Simulation summary

| Formula | Space group | Case | Method | Remark | Result | experiment |
|---|---|---|---|---|---|---|
| L12 MnNi3 | - | uniaxially strained by +2% along [110], zero transverse strain | MVS | - | density of states N(E) averaged over approximately EF ± 0.2 eV 0.743 states/eV per atom; average band velocity magnitude at EF 3.451 10⁵ m/s; spin polarization near the Fermi level -58.30 %; largest single-site spin moment (m_max) 3.578 μ_B | unstrained MnNi3 (Pm-3m): ordered moment 3.2 μB (for Mn, ordered alloy) |
| orthorhombic FeRh | Pmma, no. 51 | - | WC | not the ground state; doubtful | average band velocity magnitude at EF 2.359 10⁵ m/s | - |
| hexagonal Hf2OS | P63/mmc, no. 194 | - | r²SCAN | - | E_form -1.8 eV per atom | - |
| IrAgCu3 | Cm | - | PET-OMAD-S (machine-learned potential) | - | Hill shear modulus 66.98 GPa; Young's modulus E in the Hill approximation 178.1 GPa; Poisson's ratio (Voigt–Reuss–Hill average) 0.330; polycrystalline longitudinal sound velocity 4.610 km s⁻¹; vt (polycrystal) 2.324 km s⁻¹; Debye temperature from elastic constants 328.8 K | - |
| orthorhombic VRu2 | Immm, no. 71 | biaxial ε∥ = +0.8%, (100) plane | r²SCAN | - | calculated VBM–CBM gap 0.0 eV | - |
| monoclinic YBr3 | C2/m, no. 12 | - | WC | - | calculated smallest valence-to-conduction band gap at the same k-point 3.578 eV | - |
| rhombohedral Cs2AuH | R-3m, no. 166 | - | PET-MAD-S 1.6 (machine-learned potential) | without LO-TO splitting | highest optical phonon frequency at Γ 509 1/cm | - |
| rhombohedral BaSrCuZn | R3m, no. 160 | - | r²SCAN | - | bulk resistivity × MFP, c direction 22.68 10⁻¹⁶ Ω m² | - |
| monoclinic Ba2SrCaS4 | P2/m, no. 10 | +2.25% [100] uniaxial strain | HSE | - | calculated VBM–CBM gap 3.1 eV | - |
| VIr | I41/amd | - | HISS | - | density of states N(E) averaged over approximately EF ± 0.2 eV 0.461 states/eV per atom; average band velocity magnitude at EF 4.657 10⁵ m/s | - |
| tetragonal HfRu2P2 | I4/mmm, no. 139 | - | RPA@r2SCAN | - | E_form -0.7 eV per atom | - |
| tetragonal ScIn2AlN4 | I-4, no. 82 | - | GGA-PBEsol | - | unit cell dimension a 4.777 Å; c 9.602 Å; mass density 5.420 g cm⁻³; mean nearest-neighbour distance 1.992 Å | - |
| hexagonal Sc2GeS | P63/mmc, no. 194 | - | vdW-DF3-opt2 | - | density of states N(E) averaged over approximately EF ± 0.2 eV 0.380 states/eV per atom | - |
| TaS | I41md | - | r²SCAN | without LO-TO splitting | highest optical phonon frequency at Γ 392 1/cm | - |
| Ba2Sc2Ag2Te5Se | Amm2 | - | r²SCAN | doubtful | mean high-frequency relative permittivity 8.929; zero-frequency electronic refractive index (directional average) 2.988 | - |
| BiNbO4 | Cmc21 | +1% biaxial strain in the (001) plane | GGA-PBEsol | - | lowest zone-center optical phonon frequency (negative if imaginary) -159.1 1/cm; mean high-frequency relative permittivity 6.626; zero-frequency electronic refractive index (directional average) 2.574 | - |